{"compound": "isolated neutral Ba–Lu diatomic system", "system": "lowest-energy state found, classical scattering from the repulsive branch, Ba incident on Lu at rest, as a function of laboratory energy", "method": "scalar-relativistic r²SCAN", "remark": "not checked against measurements", "nuclear stopping cross section (at 178 eV) [eV Å²]": 510, "nuclear stopping cross section (at 535 eV) [eV Å²]": 973, "nuclear stopping cross section (at 1785 eV) [eV Å²]": 1840, "nuclear stopping cross section (at 5355 eV) [eV Å²]": 3120}